DFT results

r²SCAN run on Ti3Ta2Nb2 (No. 12) finished: worst-axis ρ_0λ = 8.90 ×10⁻¹⁶ Ω m²
r²SCAN run on La2Ru3Si5 (P4/mnc) finished: worst-axis ρ_0λ = 48.7 ×10⁻¹⁶ Ω m²
r²SCAN run on SrTiRhP2 (No. 119) finished: worst-axis ρ_0λ = 77.9 ×10⁻¹⁶ Ω m²
r²SCAN run on Ba2CuZn (No. 38) finished: worst-axis ρ_0λ = 28.8 ×10⁻¹⁶ Ω m²
r²SCAN run on Cu2AuSn4 (No. 166) finished: worst-axis ρ_0λ = 13.1 ×10⁻¹⁶ Ω m²
r²SCAN run on YScPtGa (No. 38) finished: worst-axis ρ_0λ = 33.8 ×10⁻¹⁶ Ω m²
r²SCAN run on Lu3Pt4 (No. 148) finished: worst-axis ρ_0λ = 26.0 ×10⁻¹⁶ Ω m²
r²SCAN run on CoPt9Al2 (P4/mmm) finished: worst-axis ρ_0λ = 12.7 ×10⁻¹⁶ Ω m², transport spin polarization P_t = 8 %